First-principles data

PBEsol run on trigonal Ga3CuNi2 [P-3m1] finished: bulk modulus K = 158 GPa